crystal & space group & system & functional & remark & result \\
\hline
pristine NiAl(110) & - & surface Al atom (bonded to 6 Ni and 2 Al, and to O of the adsorbate; 0.2 Å above the adsorbate-free surface's top heavy atom) beside intact adsorbed EtCOOH, coverage 1.08 per nm² & r2SCAN+rVV10 & - & distance from Al to its nearest bonded Ni neighbour 2.51 angstrom; longest Al–Ni bond length 2.69 angstrom; smallest bonded Al–Al distance 2.87 angstrom; d_max(Al–Al) 2.89 angstrom; Al(surface)-O(adsorbate) bond distance 1.92 angstrom \\
aqueous half-reaction [Cu(NCS)(H2O)5]⁺ + e⁻ ⇌ [Cu(NCS)(H2O)3] + 2 H2O & - & ligand, in any protonation state: thiocyanate & r2SCAN-D4/SMD//B3LYP-D4 with 12 explicit outer waters & the method's mean absolute error on like measurements is 0.30 V & E°_red (vs. SHE) 0.33 V \\
MoF₅(a) → MoF₄(a) + F(a) on the Mo(111) facet & - & - & RPBE//rev-vdW-DF2 & it probably has a faster way to split; no saddle, as the path falls straight to the products; a reactant or product has no intact minimum; further bonds break past the saddle & energy of the highest point on the proposed path relative to the adsorbed reactant 0.15 eV; apparent activation energy along the proposed path, relative to the reactant in the gas phase -3.31 eV \\
WCl₆ adsorbed on hydroxylated m-ZrO₂(-111), 4.5 bridging OH nm⁻² & - & coverage 0.75 per nm², intact & ωB97M-V//r2SCAN+rVV10 & not checked against measurements; at best metastable, as a reacted form is lower in r2SCAN+rVV10; a bond of the surface opens & binding energy to the surface (negative if bound) -2.01 eV \\
pristine Ru(0001) & - & inhibitor layer of methoxytrimethylsilane (bound by SiMe3(OMe) → SiC4H11O* + ½ H2), 1.57 nm² cell, 0.6 molecules per nm² & r2SCAN+rVV10 & - & mean d(C-Ru) of the bonds to the surface 2.32 angstrom; mean d(O-Ru) of the bonds to the surface 2.24 angstrom; mean Bader (QTAIM) charge of a molecule's largest adsorbed fragment -0.33 e; μ_cell(inhibited) − μ_cell(uninhibited), positive for the positive end outward 0.79 e Å \\
monoclinic indium gallium zinc oxide (InGaZnO₄) & P2/m & Zn antisite on the In site, with its cations ordered, in its lowest form at each charge & DD-r2SCAN & the supercell may bias an open shell's anisotropy; not checked against measurements & lowest eigenvalue of the elastic dipole tensor in charge state +1, with the Fermi level at the VBM (positive for lattice expansion) -6.8 eV; second-largest principal value of the elastic dipole tensor Pij at q = +1 with the Fermi level at the valence band edge (positive sign for expansion) -1.9 eV; largest principal value of the elastic dipole tensor in charge state +1 with the Fermi level at the VBM (positive for lattice expansion) 3.1 eV \\
the gas-phase dissociative ionization e⁻ + SiH2(OiPr) → SiH(OiPr)⁺ + H + 2 e⁻ & - & - & CCSD(T)//ωB97X-D3(BJ) & not checked against measurements & thermochemical onset at 0 K 10.53 eV \\
zinc-blende carborundum & - & silicon–carbon divacancy, in its lowest form at each charge & hybrid DFT (HSE06) & not checked against measurements & defect level E(+1/0) − Ev, hydrostatic strain with ΔV/V₀ = -1.5% 1.079 eV; defect level E(+1/0) − Ev, hydrostatic strain with ΔV/V₀ = +1.5% 1.160 eV; charge transition level ε(+1/0) relative to the VBM at -2% biaxial strain in the (001) plane, most favorable defect orientation 0.988 eV; charge transition level ε(+1/0) relative to the VBM at +2% biaxial strain in the (001) plane, most favorable defect orientation 1.064 eV; CTL (+1/0) from the valence band edge at -1% strain, [110] uniaxial loading, most favourable orientation 1.041 eV; CTL (+1/0) from the valence band edge at +1% strain, [110] uniaxial loading, most favourable orientation 1.096 eV \\
SiBrCl₃ adsorbate on the Si termination of TiSi(210) (axis convention b < c < a) & - & - & r2SCAN+rVV10//rev-vdW-DF2 & the same calculation in rev-vdW-DF2 missed its lab check & ΔE_ads (negative for stable adsorption) -0.67 eV; energy of formation from HCl(g), SiH₄(g), HBr(g) and H₂(g) -3.94 eV \\
monoclinic ordered Hf₀.₅Zr₀.₅O₂ & Pc & Ta incorporated on the Hf sublattice, an ordered alloy, in its lowest form at each charge & hybrid DFT (HSE06) & not checked against measurements & relaxation volume ΔV_rel of the 0 charge state -1.7 Å^3 \\
interstitial H in amorphous In-Ga-Zn oxide (In:Ga:Zn = 1:1:2) & - & charge -1, with H bonded to Zn at 1.82 Å, In at 1.93 Å, and 2.48 Å from the nearest O & DFT (r2SCAN) & a learned potential made the glass; this method's wavenumbers just missed their lab check & wavenumber of the stiffest harmonic H mode 1152 cm-1; Bader atomic charge of H -0.43 e \\
α-calcium difluoride & - & Ti incorporated on the Ca sublattice & G0W0 from r2SCAN + r2SCAN relaxation energies & less sure for a partly filled d or f shell; the host's gap may be too narrow; not converged with the cell's size; not checked against measurements & ε(+2/+1) − Ev 4.57 eV \\